compound & symmetry & method & result \\
\hline
Np1 Pd2 Sb1 & Fm$\bar{3}$m & r2SCAN+rVV10 & total magnetic moment per atom 0.00 μB/atom \\
B1 Fe1 Ga1 & P$\bar{6}$m2 & DFT (r2SCAN) & mean atomic volume 11.3 Å³ per atom \\
Cr1 Ir2 O7 & P2$_1$/c & r2SCAN+rVV10 & calculated density 8.62 g cm⁻³; energy relative to the most stable decomposition products 74 meV atom⁻¹; crystal binding energy relative to isolated atoms 5.10 eV per atom; DOS at E$_F$ 0.18 per eV per atom \\
B1 O1 Ti3(011) surface & Pnma & DFT (r2SCAN) & surface formation energy 2.56 J/m² \\